First-principles data

Sr3CaHf4O12 in Pm was studied in HSE, where its volume equals 13.4 Å3/atom.

tetragonal NbBe₁₆Sn₇Ge₈As₃₂ in P4̄, #81 was studied in r²SCAN (remark: the magnetic order is undecided), where its magnetic moment equals 0.02 μB/atom.

monoclinic CaY₂Te₄ in P2/m, #10 was studied in r2SCANh, where its ΔH_f equals -1.81 eV atom⁻¹.

Within r2SCAN+rVV10, monoclinic Sc₄GeTe₄ in C2/m, #12 is found to have a lowest antisite pair formation energy of 1.11 eV.